crystal	system	method	remark	distance from the Cl atom to its nearest neighbour, Cu (charge +1) [Å]	displacement of the Cl atom from the lattice site (charge +1) [Å]	distance from the Cl atom to its nearest neighbour, Cu (charge 0) [Å]	displacement of the Cl atom from the lattice site (charge 0) [Å]	distance from the Cl atom to its nearest neighbour, Cu (charge -1) [Å]	displacement of the Cl atom from the lattice site (charge -1) [Å]
cuprite (Cu2O)	Cl substitutional on O	HSE06	this charge state isn't settled	2.12	0.01	2.24	1.55	2.28	1.73